compound	space group	case	method	remark	result
YScGaN3	P3m1	in the YScInN3 lattice	DFT-HSE06	-	calculated bandgap energy 1.95 eV
ordered Ta0.5Nb0.5N	P-6m2	-	PET-MAD-S 1.6 (machine-learned potential)	without LO-TO splitting	maximum zone-center phonon frequency (no LO-TO splitting) 819 cm⁻¹
Ti4C3N	Pm-3m	ε_[001] = +3%, uniaxial	GFN1-xTB (tight binding)	-	mean atomic volume 9.8 Å3/atom
Th2N2Te	I4/mmm	-	mBJ	-	calculated bandgap energy 2.25 eV